First-principles data

When dissociative electron ionisation of an isolated AsHBr molecule into AsH⁺, atomic bromine and 2 outgoing electrons is calculated with B2GP-PLYP-D3(BJ)//ωB97X-D3(BJ) (remark: not checked against measurements), the thermochemical threshold energy at 0 K is 12.06 eV.
We ran RPBE on a substitutional antimony atom in fcc Al (remark: the same calculation in PBEsol missed its lab check) and found that its relaxation volume is 13.6 Å³, its slope of the formation energy with tensile biaxial strain in the (111) plane is -70 meV/% and its slope of the formation energy with tensile strain under uniaxial stress along [100] is -19 meV/%.
When a vacant As lattice site in zinc-blende AlAs in No. 216 (charge +3, defect conc. 1E20 cm-3, w/o free-carrier scattering) is calculated with HSE06 (partly with r2SCAN force constants) + T-matrix and Boltzmann transport (remark: the same calculation in r2SCAN missed its lab check on dopants that give free carriers; the defect's scattering is probably a little low; a lower structure may have been missed; this charge state may not be the stable one), the lattice thermal conductivity at 300 K (free paths limited by boundaries to 20 nm) is 5.21 W/(m K), the lattice thermal conductivity at 300 K (free paths limited by boundaries to 100 nm) is 8.87 W/(m K) and the lattice thermal conductivity at 300 K (free paths limited by boundaries to 1000 nm) is 13.9 W/(m K).
We ran rev-vdW-DF2 on an adsorbed layer of CH₃C on Al-terminated RuAl(100) (A = 1.07 nm²) (remark: not checked against measurements) and found that its mean formation energy per adsorbate (0.9 per nm², against CH4(g) and H2(g)) is 2.73 eV, its mean formation energy per adsorbate (2.8 per nm², against CH4(g) and H2(g)) is 2.69 eV, its mean formation energy per adsorbate (3.7 per nm², against CH4(g) and H2(g)) is 2.68 eV, its mean formation energy per adsorbate (4.7 per nm², against CH4(g) and H2(g)) is 2.68 eV, its mean formation energy per adsorbate (5.6 per nm², against CH4(g) and H2(g)) is 2.68 eV and its mean formation energy per adsorbate (6.5 per nm², against CH4(g) and H2(g)) is 2.70 eV.
When the reaction Ru(tmm)(CO)3 → Ru(tmm)(CO)2* + CO (Ru(tmm)(CO)3 = tricarbonyl(trimethylenemethane)ruthenium) at a full inhibitor layer of (dimethylamino)trimethylsilane (bound by SiMe3(NMe2) + H* → SiC3H9* + C2H7N; 2.5 per nm²), less one molecule per cell, on amorphous HfO₂ with 6.7×10¹⁴ OH/cm² (1.19 nm² supercell, gas pressure 10 Pa) is calculated with transition-state theory on ωB97M-V//r2SCAN+rVV10 (remark: not checked against measurements; an unconfirmed saddle; one patch of a glass that a learned potential made; the top may be a constrained point on the way into the layer; with estimated vibrations), the log10 of the net rate per site in s⁻¹, ignoring competing reactions (150 °C) is -12.1, the log10 of the net rate per site in s⁻¹, ignoring competing reactions (250 °C) is -10.1 and the log10 of the net rate per site in s⁻¹, ignoring competing reactions (350 °C) is -8.7.
We ran detailed balance with unit sticking on r2SCAN+rVV10//rev-vdW-DF2 on SiH4 adsorbed on Si-terminated C54-TiSi2(111) (remark: the same calculation in rev-vdW-DF2 missed its lab check on binding energies; a pose with a barely broken bond is lower; some starts fell apart, so it may be short-lived) and found that its log10 of the desorption rate constant in s⁻¹ (200 °C) is 11.8, its log10 of the desorption rate constant in s⁻¹ (300 °C) is 11.9 and its log10 of the desorption rate constant in s⁻¹ (400 °C) is 12.0.
We ran HSE06 on r2SCAN geometries on an H atom (of a hydroxyl; nearest O at 0.971 and 2.23 Å; its O has Zn at 2.04 Å (which has 4 O), In at 2.13 Å (5 O), Zn at 2.36 Å (5 O)) at interstitial H (charge +1; as a hydroxyl; nearest metals Zn at 2.4 Å, Zn at 2.5 Å, In at 2.6 Å, Zn at 2.7 Å and Zn at 3.0 Å) in amorphous In-Ga-Zn oxide (In:Ga:Zn = 1:3:2) (remark: such values missed their lab check, which had only other elements; a learned potential made the glass) and found that its quadrupole coupling C_Q of ²H is 0.284 MHz and its field-gradient asymmetry η is 0.04.
We ran HSE06 hybrid DFT on zirconium replacing silicon in beta-Si₃N₄ (charge -1, spin 1/2, about Cs symmetry, nucleus: Si with 4 N at 1.67 to 1.74 Å, 3.25 Å from the atom with the most spin) (remark: the isotropic part lacks core polarization) and found that its principal ²⁹Si hyperfine value (smallest in size) is -19.3 MHz, its principal ²⁹Si hyperfine value (middle in size) is -19.4 MHz and its principal ²⁹Si hyperfine value (largest in size) is -23.5 MHz.